DFT results

With DFT (LDA), we obtain for Zn at the Al position (site 1 of 3) in tetragonal Al3AuNi4 (No. 123) (1 in 12) a mean density of states in a window of roughly ±0.4 eV centred on E_F of 0.469 states/eV per atom.

Calculations on tetragonal ZnAl11Fe16Ge4 (No. 107) with DFT (r2SCAN) yield a mean density of states in a window of roughly ±0.4 eV centred on E_F of 0.809 states/eV per atom, a spin polarisation in the vicinity of the Fermi level of -7.32 % and a largest atomic spin magnetic moment of 2.510 μB.

Calculations on monoclinic Au2Pd2W (No. 8) with DFT (LDA) yield a mean density of states in a window of roughly ±0.4 eV centred on E_F of 0.570 states/eV per atom.

With DFT (r2SCAN), we obtain for tetragonal Sn2In4Au3 (No. 119) (remark: doubtful) a mean density of states in a window of roughly ±0.4 eV centred on E_F of 0.348 states/eV per atom.

With HSE12s, we obtain for cubic InRhRuTi (No. 216) a mean density of states in a window of roughly ±0.4 eV centred on E_F of 0.147 states/eV per atom.

With v2-sregTM, we obtain for BaZnBiSb (C2/m) a mean density of states in a window of roughly ±0.4 eV centred on E_F of 0.228 states/eV per atom.

Calculations on P at the C position (next to 3 Mo and 3 Nb) in hexagonal AlMo2Nb2C3 (No. 194) (4.17% P) with hybrid DFT (HSE06) yield a mean density of states in a window of roughly ±0.4 eV centred on E_F of 0.367 states/eV per atom.

With DFT (r2SCAN), we obtain for monoclinic Co3Ca2O8 (No. 12) a mean density of states in a window of roughly ±0.4 eV centred on E_F of 0.270 states/eV per atom, a spin polarisation in the vicinity of the Fermi level of -96.56 % and a largest atomic spin magnetic moment of 0.720 μB.

With DFT (PBEsol), we obtain for Ta at the Mo position in cubic Mo4HfSc (No. 216) (1 in 16) a mean density of states in a window of roughly ±0.4 eV centred on E_F of 0.855 states/eV per atom.

Calculations on Mo at the Al position (next to 8 Al and 4 Ti) in r-Al2Ti (1 in 16) with r2SCAN+rVV10 yield a mean density of states in a window of roughly ±0.4 eV centred on E_F of 0.462 states/eV per atom.

With hybrid DFT (HSE06), we obtain for neutral antisite Pd on the Nb sublattice (8-fold site) in tetragonal PdNb8 (No. 139) (27-atom cell) a mean density of states in a window of roughly ±0.4 eV centred on E_F of 0.774 states/eV per atom.

Calculations on Al at the Ni position in awaruite (FeNi3) (1 in 24) with DFT (PBEsol) yield a mean density of states in a window of roughly ±0.4 eV centred on E_F of 0.919 states/eV per atom, a spin polarisation in the vicinity of the Fermi level of -60.89 % and a largest atomic spin magnetic moment of 2.873 μB.

Calculations on tetragonal Pt4YCa3 (No. 139) with BEEF-vdW yield a mean density of states in a window of roughly ±0.4 eV centred on E_F of 0.311 states/eV per atom.

With r2SCAN-L, we obtain for trigonal ordered Hf0.5Zr0.5C (No. 164) a mean density of states in a window of roughly ±0.4 eV centred on E_F of 0.144 states/eV per atom.

With DFT (PBEsol), we obtain for a neutral interstitial H atom in tetragonal Ga2Ba3 (No. 127) (40-atom cell) a mean density of states in a window of roughly ±0.4 eV centred on E_F of 1.168 states/eV per atom.

Calculations on rhombohedral Al3Cu4 (No. 148) with DFT (PBEsol) yield a mean density of states in a window of roughly ±0.4 eV centred on E_F of 0.195 states/eV per atom, a modulus of rigidity (Hill average) of 38.14 GPa, a VRH Young's modulus of 104.8 GPa, an elastic modulus C11 of 247.6 GPa, an elastic modulus C12 of 98.63 GPa and an elastic modulus C13 of 67.29 GPa.

With r2SCAN+SOC, we obtain for As at the Ge position in trigonal Al3ZnCa3Ge2 (No. 157) (1 in 6) a mean density of states in a window of roughly ±0.4 eV centred on E_F of 0.306 states/eV per atom.

With BEEF-vdW, we obtain for Pt at the Ni position in tetragonal SnNiBaGe2 (No. 107) (1 in 5) a mean density of states in a window of roughly ±0.4 eV centred on E_F of 0.416 states/eV per atom.

Calculations on a neutral Nb vacancy (3-fold site) in Nb2VWC3 (R3m) (28-atom cell) with DFT (r2SCAN) yield a mean density of states in a window of roughly ±0.4 eV centred on E_F of 0.486 states/eV per atom.

Calculations on Zn at the Ge position (next to 4 Ni, 4 Pd and 1 Ti) in tetragonal Ni2PdTiGe2 (No. 99) (1 in 8) with DFT (PBEsol) yield a mean density of states in a window of roughly ±0.4 eV centred on E_F of 0.889 states/eV per atom, a net spin magnetisation per cell of 0.000 μB and a largest atomic spin magnetic moment of 0.000 μB.

Calculations on La at the Sc position in hexagonal Pd6HfSc (No. 194) (1 in 4) with hybrid DFT (HSE06) yield a mean density of states in a window of roughly ±0.4 eV centred on E_F of 0.193 states/eV per atom.

Calculations on the neutral Sr vacancy in tetragonal Zn4MgSr2Si3 (No. 115) (30-atom cell) with r2SCAN+SOC yield a mean density of states in a window of roughly ±0.4 eV centred on E_F of 0.280 states/eV per atom.

Calculations on tetragonal CuNiZr4 (No. 97) with DFT (PBEsol) yield a mean density of states in a window of roughly ±0.4 eV centred on E_F of 1.146 states/eV per atom.

With SOGGA11, we obtain for the neutral Cu vacancy (9-fold site) in orthorhombic Cu3Sr5 (No. 69) (32-atom cell) a mean density of states in a window of roughly ±0.4 eV centred on E_F of 0.807 states/eV per atom.

With WC, we obtain for Sc substituting for Ir in B2 IrAl (Pm-3m) (12.5% Sc) a mean density of states in a window of roughly ±0.4 eV centred on E_F of 0.467 states/eV per atom.

Calculations on orthorhombic NiZr2Si3 (No. 69) with r2SCAN+SOC yield a mean density of states in a window of roughly ±0.4 eV centred on E_F of 0.260 states/eV per atom.

Calculations on orthorhombic In3Cu2Ni2 (No. 42) with DFT (r2SCAN) yield a mean density of states in a window of roughly ±0.4 eV centred on E_F of 0.382 states/eV per atom.

Calculations on Fe substituting for Ni in NiGe (P4/nmm) (1 in 16) with r2SCAN+rVV10 yield a mean density of states in a window of roughly ±0.4 eV centred on E_F of 0.276 states/eV per atom.

With hybrid DFT (HSE06), we obtain for tetragonal WNbGeSi3 (No. 99) a mean density of states in a window of roughly ±0.4 eV centred on E_F of 0.198 states/eV per atom.

Calculations on TaAg5Pt3 (Imm2) with TM yield a mean density of states in a window of roughly ±0.4 eV centred on E_F of 0.482 states/eV per atom.

Calculations on cubic ZnNi12Ge3 (No. 229) with BEEF-vdW yield a mean density of states in a window of roughly ±0.4 eV centred on E_F of 0.900 states/eV per atom, a spin polarisation in the vicinity of the Fermi level of -19.66 % and a largest atomic spin magnetic moment of 0.170 μB.

With DFT (PBEsol), we obtain for LaSc5Rh4 (P4/mmm) a mean density of states in a window of roughly ±0.4 eV centred on E_F of 0.667 states/eV per atom.